{"formula": "Fe4SrBaO8", "sg": "P-31m", "case": "temperature: 300, mass of: Ba, mass: 24.0", "xc": "Boltzmann equation in the hybrid HSE06, with Ba's mass set to 24", "remark": "without scattering by spins", "⟨κl⟩ (300 K, BTE, HSE06, one element assigned a different mass) [W/(m K)]": 1.74, "lattice thermal conductivity along the most conductive direction at 300 K from the Boltzmann transport equation (HSE06, atomic mass of one element changed) [W/(m K)]": 1.78, "lattice thermal conductivity along the least conductive direction at 300 K (BTE, HSE06, atomic mass of one element changed) [W/(m K)]": 1.68, "κph along the most conductive direction divided by κph along the least conductive at 300 K (Peierls–Boltzmann equation, HSE06, one element's mass artificially changed)": 1.06, "HSE06-BTE mean phonon thermal conductivity κph at 300 K with no isotope disorder and the mass of one element substituted [W/(m K)]": 1.75, "κL along a at 300 K (HSE06 BTE, one element's mass changed) [W/(m K)]": 1.78}